DFT results

r2SCAN run on ordered MnFe2Ge0.5Si0.5 in #115 finished: magnetic moment on the manganese atom = 2.91 μB, magnetic moment on the germanium atom = -0.12 μB, magnetic moment on the silicon atom = -0.13 μB
r2SCAN run on ZnScInF6 in #149 finished: average Bader charge of Zn = 1.51 e, average Bader charge of Sc = 2.24 e, average Bader charge of In = 0.99 e, average Bader charge of F = -0.79 e
r²SCAN with spin–orbit coupling run on RbLi2VS4 in #40 finished: Eg (r2SCAN+SOC) = 1.73 eV
r2SCAN run on BiGaIr2S6 in #11 finished: elastic stiffness constant C44 = 40.8 GPa, elastic stiffness constant C55 = 20.2 GPa, elastic stiffness constant C66 = 36.9 GPa, elastic stiffness constant C15 = -1.1 GPa, elastic stiffness constant C25 = -5.0 GPa, elastic stiffness constant C35 = -15.3 GPa
r²SCAN+U run on CuMnAu2O6 in #15 finished: me* at 3° from c = 0.87 m_e, conduction-band effective mass 3° off the bc-plane normal = 3.0 m_e, me* along b = 3.7 m_e
r2SCAN run on Y3PdGa3 in #12 finished: real part of the dielectric function at 633 nm = -2.8, imaginary part of the relative permittivity at 633 nm = 13
r²SCAN+rVV10 run on Y5PTe4 in #139 finished: E_form = -1.64 eV per atom
r2SCAN run on La2Pd3AgSi4 in #115 finished: free-carrier plasma energy without interband screening = 4.78 eV, minimum unscreened plasma energy over polarizations = 3.73 eV, lowest plasmon energy = 14.55 eV, LSPR quality factor −ε′/ε″ (λ = 633 nm) = 0.11, solar absorptance at zero transmittance = 43 %, luminous transmittance of a 10 nm thick film = 34 %
r2SCAN run on Sc3RuRh2Si3 in Amm2 finished: shear modulus = 92.7 GPa, elastic modulus = 234 GPa, Poisson's ratio ν = 0.26, calculated density = 6.22 g/cm3, bulk modulus = 163 GPa, universal anisotropy index A^U = 0.30
r²SCAN+U run on CsUNb2O8 in #164 finished: me* = 1.90 m_e
r²SCAN+rVV10 run on CsPaSe3 in #221 finished: elastic stiffness constant C11 = 137 GPa, elastic stiffness constant C12 = 20.1 GPa, elastic stiffness constant C44 = 19.0 GPa
r2SCAN run on La3Ga2Sn2 in #71, 119Sn Mössbauer effect finished: δ(Sn) relative to CaSnO3 or SnO2 = 1.85 mm/s, Sn Mössbauer ΔEQ = 0.92 mm/s, EFG tensor eigenvalue Vzz for Sn = -10.8 ×10²¹ V/m², EFG asymmetry parameter η at the Sn site = 0.40